Calculated properties

Within DFT (r2SCAN), the 99Ru Mössbauer spectrum of GeRu4V3 (space group Pmmm, No. 47) is found to have an average Mössbauer isomer shift (IS) referenced to ruthenium metal of -0.15 mm/s.
Cu12Mo3O36S5 (space group Pm, No. 6) was studied in r2SCAN+U, where its distance between the nearest sulfur and oxygen atoms equals 1.47 Å, its distance between the nearest molybdenum and oxygen atoms equals 1.73 Å and its distance between the nearest copper and oxygen atoms equals 1.87 Å.